At the r2SCAN level, rutile GeO2:Nb (P42/mnm) with Nb_Ge on 2.08% of Ge sites, 7.5×10²⁰ cm⁻³ (periodic array of neutral dopants, at the undoped r2SCAN lattice, no spin-orbit coupling) (remark: not checked against measurements) shows a mean energy of the minority-spin Nb d level in the conduction band (above the valence band edge) of 4.42 eV, a bottom of the minority-spin Nb d level in the conduction band (above the valence band edge) of 4.20 eV, a top of the minority-spin Nb d level in the conduction band (above the valence band edge) of 4.70 eV, a filling of the minority-spin Nb d level in the conduction band of 0.0 % and a share on Nb of the minority-spin Nb d level in the conduction band of 66 %.
At the r2SCAN level, MgZnO2 (Pmc21) with Nb on 3.12% of the Zn sites (6.6×10²⁰ cm⁻³) (ordered alloy, periodic array of neutral dopants, at the undoped r2SCAN lattice, no spin-orbit coupling) (remark: not checked against measurements) shows a mean energy of the minority-spin Nb d level in the conduction band (above the valence band edge) of 5.44 eV, a bottom of the minority-spin Nb d level in the conduction band (above the valence band edge) of 5.26 eV, a top of the minority-spin Nb d level in the conduction band (above the valence band edge) of 5.94 eV, a filling of the minority-spin Nb d level in the conduction band of 0.0 % and a share on Nb of the minority-spin Nb d level in the conduction band of 57 %.